Simulation summary

Formula & Symmetry & Method & Remark & Hole mass (harmonic mean over directions) [m_e] \\
\hline
LuInGa2O6 & R3 & SCAN & doubtful & 2.518 \\